Formula & Symmetry & Case & measured & Method & Remark & Net moment [μB/atom] \\
\hline
Cs2FeF5 & P4/mmm & - & - & HSE06 & - & 0.00 \\
Ni$_{7}$Au & Fm-3m & - & - & PBEsol+SOC & - & 0.49 \\
Ba2CoIr3Cu2 & Pm & - & - & r²SCAN & - & 0.32 \\
MnCuZn6 & P4/mmm & - & - & HSE06 & - & 0.49 \\
GaIrRuV & F-43m & 4.5 GPa & - & r²SCAN+rVV10 & - & 0.25 \\
Mo$_{3}$NiSe$_{8}$ & R-3 & - & - & PBEsol & - & 0.30 \\
Re$_{2}$NiO$_{8}$ & P-3m1 & +3% isotropic strain within the (0001) plane & - & HSE06 & - & 0.18 \\
WNi4 & I4/mmm & on the lattice of WRh4 & - & r²SCAN & - & 0.58 \\
Mn2Ge & P63/mmc & +0.5% biaxial strain in the (0001) plane & - & OFR2 & - & 1.47 \\
IrBaSiO$_{6}$ & P312 & uniaxial strain ∥ [11-20]: +2% & - & optB86b-vdW & - & 0.16 \\
Cu2SnSiO6 & Pmm2 & +1.5% shear strain between [100] and [010] & - & N12 & not the ground state & 0.20 \\
Co6In2CN & Fm-3m & - & - & LDA & - & 0.00 \\
InCoNiSc & F-43m & with the lattice vectors of ScIrCoIn & - & r²SCAN & - & 0.30 \\
MoCu$_{2}$Br$_{6}$ & R-3 & -2.4% isotropic strain within the (0001) plane & - & HSE06+D3(BJ) & - & 0.22 \\
Ba2CrSbSO5 & I4mm & - & - & AM05 & - & 0.30 \\
Co4PtNi & P6/mmm & at 6 GPa & - & r²SCAN & - & 1.51 \\
RuKF$_{6}$ & P312 & - & - & r²SCAN+SOC & - & 0.37 \\
CuC$_{4}$N$_{2}$H$_{4}$Cl$_{2}$ & C2/m & 6 GPa & - & HSE06+D3(BJ) & - & 0.08 \\
IrMnYGe$_{2}$ & F222 & - & - & PBEsol & - & 0.55 \\
MnPdLaGe$_{2}$ & I-4m2 & -1% isotropic strain within the (110) plane & - & PBEsol & - & 0.73 \\
rhombohedral BiFeO3 & R3c & -1% biaxial strain in the (10-10) plane & BiFeO3 (perovskite): saturation moment per atom = 0.01 μB (in a saturating field, 5 K, weak ferromagnetism of canted antiferromagnet, epitaxial film, SQUID magnetometry) & DSH & - & 0.00 \\
Fe$_{2}$SnI$_{6}$ & C2/m & - & - & B3LYP & - & 0.89 \\
PtPd$_{2}$V & P4/mmm & (100)-plane biaxial strain: -2.4%, cell clamped out of plane & - & HSE06 & - & 0.35 \\
Al$_{4}$Ru$_{3}$Fe & P4/mmm & - & - & LDA & - & 0.19 \\